hafnium disilicide [Cmcm], C49 structure with c < a < b, stretched along [100], all other stresses fully relaxed / r²SCAN (remark: past the first instability in r2SCAN) / shortest Si-Si distance (among the unstrained crystal's neighbours, at the highest stress) 2.41 Å / longest Si-Si distance (among the unstrained crystal's neighbours, at the highest stress) 2.83 Å / shortest Hf-Si distance (among the unstrained crystal's neighbours, at the highest stress) 2.73 Å / longest Hf-Si distance (among the unstrained crystal's neighbours, at the highest stress) 3.13 Å
interfacial B in the Cu(111)/Ti-TiN(111) coincidence interface (Ti-terminated TiN), 0.66 nm² of interface per solute atom, surface cell ratio 4:3, relative rotation 30°, residual TiN strain -2.4% / -2.4% / PBEsol (remark: not checked against measurements; an idealized interface, with no sites tried inside the TiN) / segregation energy from an interstitial site in bulk Cu (negative if bound) (most stable site) -1.29 eV
wurtzite aluminum nitride, zirconium substituting for aluminum paired with hafnium substituting for aluminum (Zr_Al–Hf_Al), charge 0, spin 1, about Cs symmetry, nucleus: Al with 4 N at 1.86 to 1.90 Å, 3.2 Å from the atom with the most spin, mean of 2 alike / DD-PBE0 on HSE06 geometries (remark: the ground state is unsure; the isotropic part lacks core polarization) / isotropic ²⁷Al hyperfine coupling a 2.93 MHz / axial ²⁷Al hyperfine coupling b (A∥ = a + 2b) 0.41 MHz
β-Si3N4(0001) with surface group densities of 6.0 nm⁻² for NH2 and 6.0 nm⁻² for NH, etch step (*N)2ZrF2 + HF(g) → (*N)ZrF3 + *NH (HF breaking the Zr-N back bond; once the site has reacted with 1 HF; Zr in place of the reacting Si atom; the site also has a dative bond to *NH; the site also has a dative bond to *NH2), supercell cross-section 1.50 nm² / r²SCAN+rVV10 (remark: the saddle covers only a later part of the step; the saddle may be that of another motion; so low a frequency is only rough) / lower bound on the transition state's imaginary frequency 53 cm-1
reaction Mo(cyclo[C(CH2)CHCHCHCHCH])(PhMe)* → Mo(PhMe)* + cyclo[C(CH2)CHCHCHCHCH]* on Mo(110) / RPBE//rev-vdW-DF2 (remark: an adsorbate's ring lies on the surface, and has nearly left its metal) / activation barrier from the adsorbed reactant 0.52 eV
surface reaction WF6(ads) + SiH3(ads) → WF5(ads) + SiH3F(ads) on W(110) / harmonic transition-state theory on r²SCAN+rVV10//rev-vdW-DF2 (remark: the same calculation in rev-vdW-DF2 missed its lab check on barriers; DFT didn't follow the whole path) / log10 of the backward rate constant in s⁻¹ (300 °C, per site at unit coverages) -7.7
the gas-phase protolysis TiBr4 + CH3CH2OH → Ti(CH3CH2O)Br3 + HBr / ωB97X-D3(BJ) / reaction entropy at 298 K and 1 bar 1.2 J/(mol K) / zero-point contribution to the reaction enthalpy -11.3 kJ/mol
amorphous form of Ga2O3, O atom (bonded to 3 Ga; 2.65 Å from the defect) at an O vacancy holding one H (charge -1; as H on metal; the missing O was bonded to 3 Ga; nearest metals Ga at 2.0 Å, Ga at 2.0 Å, Ga at 2.6 Å, Ga at 2.7 Å and Ga at 3.0 Å) / r²SCAN (remark: not checked against measurements; a learned potential made the glass; metals trap two of the electrons; without the cell's charged background, about 0.2 eV higher per unit of positive charge; with the core hole its sign may differ) / initial-state O 1s binding-energy shift (relative to its element's mean in the defect-free film) -0.47 eV / initial-state O 1s binding-energy shift (relative to the same atom without the defect) -0.05 eV